First-principles data

DFT-LDA gives a substitutional N impurity at the S site (site 3 of 8) in ZrSnS4 (space group P3m1) (on 1 of 24 sublattice sites) (remark: doubtful) a net spin moment of the cell of 1 μB.
DFT (PBE) gives the (0001) face of hexagonal close-packed Zn (d_slab = 16.8 Å) (remark: doubtful) a density of states within about 0.2 eV of the Fermi level of 0.198 states/eV per atom.
DFT-LDA gives ordered Sn0.75Ge0.25O2 (space group Immm) a lattice constant a of 6.226 Å, a lattice constant b of 6.557 Å and a lattice constant c of 6.573 Å.
PET-OMat-S (machine-learned potential) predicts that a neutral Al vacancy in YAl2 (space group Fd-3m) (Al-rich environment, 24 atoms per supercell) has a formation energy of 1.89 eV.
WC predicts that the (010) face of SiGe2N4 (space group P21/m) (d_slab = 7.6 Å) has a calculated band gap of 0.88 eV.
r2SCAN+D3(BJ) gives a neutral S vacancy in NbMoS2Se2 (space group P-6m2) (24-atom host supercell) a mean outward shift of the defect site's first shell of neighbours of 0.159 Å and a largest shift of a host atom of 0.400 Å.
In experiments on In0.5Al0.5N (alloy, wurtzite, P63mc), the optical gap is 2.56 eV (film, sputtered on sapphire, degenerate n-type 10^20-10^21 cm-3, Burstein-Moss shifted). HSE06@PBE predicts that ordered In0.5Al0.5N (space group Pna21) has a calculated smallest direct gap of 2.591 eV.
DFT-LDA predicts that HfTiVN3 (space group P-3m1) has a density of states within about 0.4 eV of the Fermi level of 0.537 states/eV per atom.
MACE-MPA-0 (machine-learned potential) gives ordered Ta0.25Nb0.75As0.5P0.5 (space group Pmm2) a shear modulus (Hill average) of 106.2 GPa, a Young's modulus (Hill average) of 270.8 GPa and a Poisson's ratio (Hill average) of 0.275.
DFT-LDA gives a neutral Si vacancy in TaSiAs (space group P4/nmm) (24-atom host supercell) a density of states within about 0.4 eV of the Fermi level of 0.316 states/eV per atom.
DFT (PBEsol) predicts that a substitutional Zn impurity at the Pt site (next to 2 Al, 4 Cu and 6 Pt) in Pt5Cu3Al2 (space group C2/m) (6.67% Zn doping) has a lattice constant a of 4.819 Å, a lattice constant b of 13.82 Å, a lattice constant c of 4.463 Å, a mean distance from the doped site to its 12 nearest neighbours of 2.670 Å and a change in volume per atom of -0.265 %.
HSE06@PBE predicts that the (110) face of ordered Sn0.5Si0.5O2 (space group C2221) (d_slab = 15.3 Å) has a calculated band gap of 4.45 eV.
RPBE predicts that the (010) face of ordered Hf0.5Zr0.5O2 (space group Pmmn) (d_slab = 7.2 Å) has an electron affinity of 2.18 eV.
r2SCAN meta-GGA gives a neutral Ti vacancy in ordered Hf0.5Zr0.25Ti0.25O2 (space group I-4) (48-atom host supercell) a mean outward shift of the defect site's first shell of neighbours of 0.163 Å and a largest shift of a host atom of 0.165 Å.
DFT-LDA predicts that TiSiC2 (space group P-4m2) (remark: doubtful: it includes the strain energy of another functional's geometry) has an energy of mixing from SiC and TiC in the F-43m structure of 179.7 meV/atom.
DFT (PBEsol) gives a (110) film of ScS (about 9 Å thick, with In for the outermost Sc) a density of states within about 0.2 eV of the Fermi level of 0.339 states/eV per atom.